DFT results

* gaseous GeF2I2, name: difluorodiiodogermane: binary-encounter-Bethe (BEB) theory on Hartree-Fock orbitals with an ωB97M-V threshold (remark: not checked against measurements) electron-impact ionization rate coefficient (Maxwellian electrons, kT = 2 eV) 3.7e-16 m³/s, electron-impact ionization rate coefficient (Maxwellian electrons, kT = 3 eV) 3.2e-15 m³/s, electron-impact ionization rate coefficient (Maxwellian electrons, kT = 5 eV) 2e-14 m³/s, electron-impact ionization rate coefficient (Maxwellian electrons, kT = 10 eV) 1e-13 m³/s